a free-standing (001) slab of polar orthorhombic (Pca21) HfO2 with 12 cation layers (P ∥ c, OH⁻(ads) on the P+ face and H⁺(ads) on the P− face, 1 of each per 26 Å² cell) was studied in r2SCAN+rVV10 (remark: not checked against measurements), where its CN_eff (cation layer 1 from the polarization's positive face) equals 5.5, its CN_eff (cation layer 2 from the polarization's positive face) equals 6.8, its CN_eff (cation layer 3 from the polarization's positive face) equals 6.8, its CN_eff (cation layer 4 from the polarization's positive face) equals 6.8, its CN_eff (cation layer 5 from the polarization's positive face) equals 6.8 and its CN_eff (cation layer 6 from the polarization's positive face) equals 6.8.
a t-ZrO2 (101) slab in vacuum (P42/nmc, 3 cation layers) (orientation given for a 3.6 × 3.6 × 5.2 Å bulk cell, top and bottom each with 4 × (O exchanged for 2 F) per 45 Å²) was studied in r2SCAN+rVV10 (remark: not checked against measurements; it may have no barrier to the lower form; only metastable), where its effective coordination number in cation layer 1 from the surface, averaged over both faces equals 6.3 and its effective coordination number in cation layer 2 from the surface, averaged over both faces equals 7.1.
Within r2SCAN+rVV10, a free-standing (111) slab of polar orthorhombic (Pca21) Hf0.5Zr0.5O2 with 8 cation layers (polar along c, Hf and Zr ordered in alternate layers, after adsorption of 4 H2O on each face of the 45 Å² cell) (remark: not checked against measurements) is found to have a CN_eff (cation layer 1 from the polarization's positive face) of 6.4, a CN_eff (cation layer 2 from the polarization's positive face) of 6.5, a CN_eff (cation layer 3 from the polarization's positive face) of 6.6, a CN_eff (cation layer 4 from the polarization's positive face) of 6.6, a CN_eff (cation layer 5 from the polarization's positive face) of 6.6 and a CN_eff (cation layer 6 from the polarization's positive face) of 6.6.